DFT results

Calculations on Br substituting for S (6-fold site) in Nb3S4 in P63/m (1 in 16) with MS-B86bl yield an average DOS within approximately ±0.4 eV of the Fermi level of 0.407 states/eV per atom. With DFT-PBEsol, we obtain for In2Se in C2/m, #12 an average DOS within approximately ±0.4 eV of the Fermi level of 0.204 states/eV per atom. Calculations on the neutral point defect Al_Ti (next to 2 Al and 10 Ti) in Ti7Al in Fm-3m, #225 (32-atom supercell) with DFT-PBEsol yield an average DOS within approximately ±0.4 eV of the Fermi level of 1.417 states/eV per atom. With DFT-PBEsol, we obtain for Ta2V2C3 in P-1, #2 an average DOS within approximately ±0.4 eV of the Fermi level of 0.484 states/eV per atom. With DFT (r2SCAN), we obtain for the neutral point defect V_La in La2Rh4CuSn3 in P-4m2, #115 (30-atom supercell) an average DOS within approximately ±0.4 eV of the Fermi level of 0.531 states/eV per atom. With DFT (r2SCAN), we obtain for the point defect Cl_O in Bi3Se3O in P63/m, #176 (sublattice concentration 1/4) (remark: doubtful) an average DOS within approximately ±0.4 eV of the Fermi level of 0.281 states/eV per atom. Calculations on Nb3VAs4Te4 in C2, #5 with DFT-PBEsol yield an average DOS within approximately ±0.4 eV of the Fermi level of 0.729 states/eV per atom, a spin polarisation in the vicinity of the Fermi level of 14.44 %, a maximum local spin moment of 0.826 Bohr magnetons and a ΔE_mix vs. Immm NbAsTe and Immm VAsTe of 9.762 meV atom⁻¹. With MVS, we obtain for a neutral Hf vacancy in VHfTaC3 in P3m1 (24-atom cell) an average DOS within approximately ±0.4 eV of the Fermi level of 0.321 states/eV per atom. With r²SCAN+rVV10, we obtain for Rh3Co13 in P-6m2, #187 an average DOS within approximately ±0.4 eV of the Fermi level of 0.801 states/eV per atom, a spin polarisation in the vicinity of the Fermi level of -64.61 % and a maximum local spin moment of 2.061 Bohr magnetons. With DFT (r2SCAN), we obtain for the neutral point defect Ti_Co in TiCrCo2 in P4/mmm, #123 (32-atom supercell) (remark: doubtful) an average DOS within approximately ±0.4 eV of the Fermi level of 0.498 states/eV per atom, a spin polarisation in the vicinity of the Fermi level of 40.85 %, a total magnetization of the cell of 31.65 Bohr magnetons and a maximum local spin moment of 2.488 Bohr magnetons. With DFT-PBEsol, we obtain for the point defect Ag_Ta in TaSi2 in P3212, #153 (sublattice concentration 1/9) an average DOS within approximately ±0.4 eV of the Fermi level of 0.309 states/eV per atom. Calculations on La2Rh2In in P4/mbm, #127 with hybrid DFT (HSE06) yield an average DOS within approximately ±0.4 eV of the Fermi level of 0.492 states/eV per atom. Calculations on the neutral point defect V_Mg (next to 1 Bi, 10 Mg and 1 Nb) in Mg14NbBi in P-6m2, #187 (48-atom supercell) with vdW-DF2 yield an average DOS within approximately ±0.4 eV of the Fermi level of 0.495 states/eV per atom. Calculations on Pt substituting for Cu in Pd5CuIn2 in Pbam (1 in 4) with r²SCAN+SOC yield an average DOS within approximately ±0.4 eV of the Fermi level of 0.487 states/eV per atom. Calculations on the point defect Ag_Pt (site 2 of 3) in TaRh6Pt5 in Cmmm, #65 (sublattice concentration 1/15) with vdW-DF-C09 yield an average DOS within approximately ±0.4 eV of the Fermi level of 1.160 states/eV per atom. Calculations on the point defect Al_In in NaCl-type InP (sublattice concentration 1/16) with r²SCAN+D4 yield an average DOS within approximately ±0.4 eV of the Fermi level of 0.448 states/eV per atom. Calculations on ordered Sr0.5Ca0.5Ga2 in F-43m, #216 with DFT (r2SCAN) yield an average DOS within approximately ±0.4 eV of the Fermi level of 0.426 states/eV per atom. Calculations on a neutral H interstitial in TaPtTe5 in Cmcm (42-atom cell) with r²SCAN+D3(BJ) yield an average DOS within approximately ±0.4 eV of the Fermi level of 0.250 states/eV per atom. With rev-vdW-DF2, we obtain for the point defect Ge_In (next to 4 N) in In4N3As in Cm, #8 (sublattice concentration 1/16) an average DOS within approximately ±0.4 eV of the Fermi level of 0.113 states/eV per atom. With BLYP, we obtain for Zr substituting for Nb in Nb2C in P-3m1 (1 in 18) an average DOS within approximately ±0.4 eV of the Fermi level of 0.557 states/eV per atom. With DFT-PBEsol, we obtain for ZrPtNiPd3 in R3m, #160 an average DOS within approximately ±0.4 eV of the Fermi level of 0.839 states/eV per atom and a maximum zone-centre phonon frequency ω_max of the modelled cell of 364.7 cm^-1. Calculations on the neutral point defect Y_i in YCoBN in P4/nmm, #129 (32-atom supercell) with DFT (r2SCAN) yield an average DOS within approximately ±0.4 eV of the Fermi level of 0.308 states/eV per atom. Calculations on the point defect Ge_Si (site 5 of 10) in SnSi5 in P3m1, #156 (sublattice concentration 1/30) with hybrid DFT (HSE06) yield an average DOS within approximately ±0.4 eV of the Fermi level of 0.051 states/eV per atom. Calculations on the point defect Sb_Ge in IrGe2 in Fm-3m, #225 (sublattice concentration 1/16) with rev-vdW-DF2 yield an average DOS within approximately ±0.4 eV of the Fermi level of 0.414 states/eV per atom.